Formula; Space group; System; Method; Remark; Result; experimental value
GdOCl; P4/nmm, no. 129; S_Cl defect, site fraction 1/8; DFT-PBEsol; -; "lattice parameter along the a axis 3.892 Å; lattice parameter c 6.702 Å; mean dopant-site bond length (CN = 18) 3.301 Å; volumetric strain based on volume per atom 0.418 %"; -
Zr3RhNi2Ga3; P-62m; (10-10) surface, 17.9 Å film; HISS; doubtful: the k-mesh, or the interpolation on it, may be too coarse; work function 4.02 eV; -
Zn7MgS4Se4; P3m1, no. 156; -; r²SCAN+rVV10; -; ΔE_f -0.99 eV/atom; -
Ag3Au3Mg2; Immm, no. 71; Hg_Au defect (14-fold site), site fraction 1/12; PET-OMat-S (machine-learned potential); -; substitution energy E_sub 0.56 eV; -
Ni6PdCo; Cmmm, no. 65; Cu_Ni defect (site 3 of 3), site fraction 1/24; DFT-PBEsol; -; substitution energy E_sub 0.19 eV; -
Cr3InMg2S8; R-3m, no. 166; -; AK13; not the ground state; largest on-site spin moment 3.169 Bohr magnetons; -
Ga2RuHf6; P-62m, no. 189; neutral Hf_Ga defect, 27 atoms per supercell; mBEEF; -; density of states within about 0.4 eV of the Fermi energy 0.936 states/eV per atom; -
Au2Ti; I4/mmm, no. 139; Sc_Ti defect, site fraction 1/9; DFT (r2SCAN); -; "density of states within about 0.4 eV of the Fermi energy 0.491 states/eV per atom; spin polarisation in the vicinity of the Fermi level 39.15 %; net spin magnetisation per cell 4.17 Bohr magnetons; largest on-site spin moment 0.519 Bohr magnetons"; -
NiRh2S4; I41/amd; P substituting for S, 1 in 16; hybrid DFT (HSE06); doubtful: it includes the strain energy of another functional's geometry; substitution energy E_sub 0.43 eV; -
infinite-layer CuCaO2; -; Nb_Ca defect, site fraction 1/8; r²SCAN+rVV10; -; density of states within about 0.4 eV of the Fermi energy 0.192 states/eV per atom; -
YSO (110); Cmce, no. 64; thickness t = 10.2 Å; hybrid DFT (HSE06); -; "mean nearest-neighbour (NN) spacing 2.126 Å; height difference between the highest and lowest nuclei in the film 9.812 Å; shortest interatomic distance d_min 2.037 Å"; -
AlCrSe3; P21/m, no. 11; nanosheet, 1 layer thick; hybrid DFT (HSE06); -; electron effective mass 0.89 m0; -
CoZr2; I4/mcm, no. 140; Sc_Zr defect, site fraction 1/16; DFT (r2SCAN); -; substitution energy E_sub 0.07 eV; -
Ag3NiHf2 (110); P4mm, no. 99; thickness t = 7.2 Å; DFT (r2SCAN); doubtful: a missing or small moment may come from starting with too little spin, or none; total magnetic moment per atom 0.00 μB per atom; -
VRb2Cl3F; Immm, no. 71; -; HISS; not the ground state; total magnetic moment per atom 0.43 μB per atom; -
Ca2PdAl3; R-3m; neutral Al vacancy, 24-atom cell, from the pure elements; hybrid DFT (HSE06); doubtful: it includes the strain energy of another functional's geometry; E_f 1.48 eV; -
CuC2N3; Cmcm, no. 63; F_N defect (next to 1 C), with 4.17% fluorine; rVV10; -; "calculated largest E_g near the Fermi energy 1.912 eV; calculated HOMO-LUMO energy gap ΔE_HL 1.912 eV"; -
AlB7Sb8; Imm2, no. 44; -; DFT (LDA); doubtful: it includes the strain energy of another functional's geometry; enthalpy of mixing ΔH_mix from the P42/mnm end members AlSb and BSb 97.32 meV per atom; -
Pd2RhFe3 (100); Cmmm, no. 65; thickness t = 3.8 Å; DFT-PBEsol; -; "density of states within about 0.2 eV of the Fermi energy 1.123 states/eV per atom; spin polarisation in the vicinity of the Fermi level -60.23 %; largest on-site spin moment 3.054 Bohr magnetons"; -
LaSrNaBr6; P3, no. 143; neutral Vac_Br defect (next to 8 Br, 2 La, 1 Na and 1 Sr), 27-atom supercell, elemental reference states; DFT-PBEsol; -; E_f 3.61 eV; -
CdGeP2; Cm, no. 8; -; DFT (r2SCAN); -; calculated electronic band gap 0.00 eV; CdGeP2 (chalcopyrite, I-42d): band gap = 1.72 eV
Al3ZnTi2 (10-10); P63/mmc, no. 194; thickness t = 8.9 Å; hybrid DFT (HSE06); doubtful: it includes the strain energy of another functional's geometry; γ_surf 1.77 J/m²; -
Mg2GeO4; I41/amd; Ni substituting for Mg, 1 in 8; BLYP; doubtful: it includes the strain energy of another functional's geometry; substitution energy E_sub 4.28 eV; -
PdPt3LaB; P-31m, no. 162; neutral Pt_B defect, 36-atom supercell, elemental reference states; PET-OMAD-S (machine-learned potential); -; E_f 3.03 eV; -